Simulation summary

formula & symmetry & experiment & method & result \\
\hline
Ag$_{2}$Ga$_{2}$Te$_{3}$S & C2, No. 5 & - & Boltzmann equation in r2SCAN+rVV10 & wave-like tunneling fraction of the lattice thermal conductivity at 300 K from the Boltzmann transport equation with r2SCAN 12.30 %; ratio of largest to smallest principal lattice thermal conductivity at 300 K from the phonon Boltzmann equation at the r²SCAN level 1.38; minimum principal component of κ$_{ph}$(300 K) from the BTE at the r²SCAN level 0.61 W/m-K; mean fractional phonon linewidth at T = 300 K from r²SCAN Boltzmann transport calculations 4.13 %; average lattice thermal conductivity at 300 K from the Boltzmann transport equation with r2SCAN 0.75 W/m-K \\
Ga5As3Se3 & Pmm2 & - & Boltzmann equation in r2SCAN+rVV10 & wave-like tunneling fraction of the lattice thermal conductivity at 300 K from the Boltzmann transport equation with r2SCAN 0.96 %; ratio of largest to smallest principal lattice thermal conductivity at 300 K from the phonon Boltzmann equation at the r²SCAN level 2.32; minimum principal component of κ$_{ph}$(300 K) from the BTE at the r²SCAN level 6.37 W/m-K; mean fractional phonon linewidth at T = 300 K from r²SCAN Boltzmann transport calculations 0.73 %; direction-averaged lattice thermal conductivity κ$_{L}$ at 300 K from dispersion-corrected r2SCAN 10.0 W/m-K \\
double perovskite Gd$_{2}$ZnTiO$_{6}$ & - & - & Boltzmann equation in r2SCAN & wave-like tunneling fraction of the lattice thermal conductivity at 300 K from the Boltzmann transport equation with r2SCAN 13.92 %; mean fractional phonon linewidth at T = 300 K from r²SCAN Boltzmann transport calculations 3.49 % \\
Zn3Al2Te6 & R3 & - & Boltzmann equation in r2SCAN+rVV10 & wave-like tunneling fraction of the lattice thermal conductivity at 300 K from the Boltzmann transport equation with r2SCAN 1.53 %; ratio of largest to smallest principal lattice thermal conductivity at 300 K from the phonon Boltzmann equation at the r²SCAN level 1.07; minimum principal component of κ$_{ph}$(300 K) from the BTE at the r²SCAN level 4.63 W/m-K; mean fractional phonon linewidth at T = 300 K from r²SCAN Boltzmann transport calculations 1.27 %; average lattice thermal conductivity at 300 K from the Boltzmann transport equation with r2SCAN 4.74 W/m-K \\
Ca$_{2}$NdTaO$_{6}$ & Pc, No. 7 & - & Boltzmann equation in r2SCAN & wave-like tunneling fraction of the lattice thermal conductivity at 300 K from the Boltzmann transport equation with r2SCAN 31.54 %; ratio of largest to smallest principal lattice thermal conductivity at 300 K from the phonon Boltzmann equation at the r²SCAN level 1.10; minimum principal component of κ$_{ph}$(300 K) from the BTE at the r²SCAN level 1.71 W/m-K; mean fractional phonon linewidth at T = 300 K from r²SCAN Boltzmann transport calculations 4.52 %; average κ$_{L}$ (r2SCAN, 300 K) 1.79 W/m-K \\
zirconium silicate & I4$_{1}$/amd, No. 141 & thermal conductivity = 5.02 W/(m K) (zircon, ceramic, 298 K) & Boltzmann equation in r2SCAN & wave-like tunneling fraction of the lattice thermal conductivity at 300 K from the Boltzmann transport equation with r2SCAN 2.00 %; ratio of largest to smallest principal lattice thermal conductivity at 300 K from the phonon Boltzmann equation at the r²SCAN level 1.20; κ$_{lat}$ along the lowest-conductivity axis (T = 300 K, r²SCAN) 20.2 W/m-K; mean fractional phonon linewidth at T = 300 K from r²SCAN Boltzmann transport calculations 0.90 %; average lattice thermal conductivity at 300 K from the Boltzmann transport equation with r2SCAN 21.52 W/m-K \\
Cu$_{2}$SiSeS$_{2}$ & Imm2, No. 44 & - & Boltzmann equation in r2SCAN & wave-like tunneling fraction of the lattice thermal conductivity at 300 K from the Boltzmann transport equation with r2SCAN 2.03 %; ratio of largest to smallest principal lattice thermal conductivity at 300 K from the phonon Boltzmann equation at the r²SCAN level 1.52; minimum principal component of κ$_{ph}$(300 K) from the BTE at the r²SCAN level 4.06 W/m-K; mode-averaged phonon linewidth normalized by frequency at 300 K with the r2SCAN meta-GGA 3.2 %; average κ$_{L}$ (r2SCAN, 300 K) 4.92 W/m-K \\
CuPt-ordered Ga$_{0.5}$Al$_{0.5}$As & R3m, No. 160 & Ga0.5Al0.5As (alloy, F-43m): thermal conductivity = 11 W/(m K) (alloy) & Boltzmann equation in r2SCAN & wave-like tunneling fraction of the lattice thermal conductivity at 300 K from the Boltzmann transport equation with r2SCAN 0.15 %; ratio of largest to smallest principal lattice thermal conductivity at 300 K from the phonon Boltzmann equation at the r²SCAN level 1.18; minimum principal component of κ$_{ph}$(300 K) from the BTE at the r²SCAN level 39.22 W/m-K; mode-averaged phonon linewidth normalized by frequency at 300 K with the r2SCAN meta-GGA 0.3 %; average lattice thermal conductivity at 300 K from the Boltzmann transport equation with r2SCAN 43.91 W/m-K \\
Mg$_{2}$GeSiN$_{4}$ & Pmn2$_{1}$, No. 31 & - & Boltzmann equation in r2SCAN & wave-like tunneling fraction of the lattice thermal conductivity at 300 K from the Boltzmann transport equation with r2SCAN 0.38 %; ratio of largest to smallest principal lattice thermal conductivity at 300 K from the phonon Boltzmann equation at the r²SCAN level 1.67; minimum principal component of κ$_{ph}$(300 K) from the BTE at the r²SCAN level 44.97 W/m-K; mean fractional phonon linewidth at T = 300 K from r²SCAN Boltzmann transport calculations 0.41 %; average lattice thermal conductivity at 300 K from the Boltzmann transport equation with r2SCAN 63.43 W/m-K \\
LiHo$_{3}$Ge$_{2}$O$_{8}$F$_{2}$ & C2/c, No. 15 & - & Boltzmann equation in r2SCAN & wave-like tunneling fraction of the lattice thermal conductivity at 300 K from the Boltzmann transport equation with r2SCAN 16.77 %; ratio of largest to smallest principal lattice thermal conductivity at 300 K from the phonon Boltzmann equation at the r²SCAN level 1.11; minimum principal component of κ$_{ph}$(300 K) from the BTE at the r²SCAN level 2.59 W/m-K; mean fractional phonon linewidth at T = 300 K from r²SCAN Boltzmann transport calculations 2.83 %; average κ$_{L}$ (r2SCAN, 300 K) 2.72 W/m-K \\
HoBi(AsO4)2 & I-4m2 & - & Boltzmann equation in r2SCAN & wave-like tunneling fraction of the lattice thermal conductivity at 300 K from the Boltzmann transport equation with r2SCAN 6.74 %; ratio of largest to smallest principal lattice thermal conductivity at 300 K from the phonon Boltzmann equation at the r²SCAN level 1.34; minimum principal component of κ$_{ph}$(300 K) from the BTE at the r²SCAN level 4.91 W/m-K; mean fractional phonon linewidth at T = 300 K from r²SCAN Boltzmann transport calculations 2.09 %; average lattice thermal conductivity at 300 K from the Boltzmann transport equation with r2SCAN 5.47 W/m-K; average lattice thermal conductivity at 300 K for a grain size of 20 nm (r2SCAN) 2.51 W/m-K \\
Ga$_{4}$SnSe$_{7}$ & Pc, No. 7 & - & Boltzmann equation in r2SCAN+rVV10 & wave-like tunneling fraction of the lattice thermal conductivity at 300 K from the Boltzmann transport equation with r2SCAN 20.19 %; ratio of largest to smallest principal lattice thermal conductivity at 300 K from the phonon Boltzmann equation at the r²SCAN level 1.51; minimum principal component of κ$_{ph}$(300 K) from the BTE at the r²SCAN level 0.58 W/m-K; mean fractional phonon linewidth at T = 300 K from r²SCAN Boltzmann transport calculations 3.36 %; average lattice thermal conductivity at 300 K from the Boltzmann transport equation with r2SCAN 0.71 W/m-K \\
Zr$_{3}$SnO$_{8}$ & P-43m, No. 215 & - & Boltzmann equation in r2SCAN & wave-like tunneling fraction of the lattice thermal conductivity at 300 K from the Boltzmann transport equation with r2SCAN 16.07 %; ratio of largest to smallest principal lattice thermal conductivity at 300 K from the phonon Boltzmann equation at the r²SCAN level 1.00; minimum principal component of κ$_{ph}$(300 K) from the BTE at the r²SCAN level 4.17 W/m-K; mode-averaged phonon linewidth normalized by frequency at 300 K with the r2SCAN meta-GGA 3.5 %; average κ$_{L}$ (r2SCAN, 300 K) 4.17 W/m-K \\
Zn3Hf2O7 & Cmc21 & - & Boltzmann equation in r2SCAN & wave-like tunneling fraction of the lattice thermal conductivity at 300 K from the Boltzmann transport equation with r2SCAN 17.00 %; ratio of largest to smallest principal lattice thermal conductivity at 300 K from the phonon Boltzmann equation at the r²SCAN level 1.06; κ$_{lat}$ along the lowest-conductivity axis (T = 300 K, r²SCAN) 3.28 W/m-K; mean fractional phonon linewidth at T = 300 K from r²SCAN Boltzmann transport calculations 3.02 %; average lattice thermal conductivity at 300 K from the Boltzmann transport equation with r2SCAN 3.39 W/m-K \\
wurtzite-stannite copper cadmium germanium sulfide & Pmn2$_{1}$, No. 31 & - & Boltzmann equation in r2SCAN & wave-like tunneling fraction of the lattice thermal conductivity at 300 K from the Boltzmann transport equation with r2SCAN 2.72 %; ratio of largest to smallest principal lattice thermal conductivity at 300 K from the phonon Boltzmann equation at the r²SCAN level 1.27; minimum principal component of κ$_{ph}$(300 K) from the BTE at the r²SCAN level 3.88 W/m-K; mean fractional phonon linewidth at T = 300 K from r²SCAN Boltzmann transport calculations 2.69 %; average lattice thermal conductivity at 300 K from the Boltzmann transport equation with r2SCAN 4.52 W/m-K \\
zinc blende cobalt(II) oxide & F-43m, No. 216 & - & Boltzmann equation in r2SCAN & wave-like tunneling fraction of the lattice thermal conductivity at 300 K from the Boltzmann transport equation with r2SCAN 1.71 %; mean fractional phonon linewidth at T = 300 K from r²SCAN Boltzmann transport calculations 0.65 % \\